Computed values

## Ta$_2$ScSr$_3$O$_9$ (P$\bar{3}$m1), neutral Sr vacancy defect (site 2 of 2), 30-site supercell
DFT (r2SCAN) results
mean radial displacement of the defect's first coordination shell (positive outward): 0.059 angstrom
greatest distance moved by any host atom: 0.127 angstrom

## V$_2$TiHfO$_8$ (Imm2), neutral O vacancy defect (site 2 of 4), 36-site supercell
DFT (r2SCAN) results
mean radial displacement of the defect's first coordination shell (positive outward): 0.262 angstrom
greatest distance moved by any host atom: 0.376 angstrom

## In$_4$CdMgO$_8$ (R3m), neutral In vacancy defect (4-fold site), 28-site supercell
DFT (r2SCAN) results
mean radial displacement of the defect's first coordination shell (positive outward): 0.147 angstrom
greatest distance moved by any host atom: 0.231 angstrom

## InB3N4 (P3m1), neutral B vacancy (site 2 of 3), 32-atom cell
DFT (r2SCAN) results
mean radial displacement of the defect's first coordination shell (positive outward): 0.167 angstrom
greatest distance moved by any host atom: 0.176 angstrom